First-principles data

gas-phase DI channel e⁻ + AsO2Cl → 2e⁻ + AsO2⁺ + Cl / PBE0-D3(BJ)//ωB97X-D3(BJ) (remark: not checked against measurements) / thermochemical threshold at 0 K: 13.32 eV